DFT results

At the r²SCAN+rVV10 level, TiZrTaSe6 (No. 156) shows a cell volume per atom of 23.2 Å^3/atom.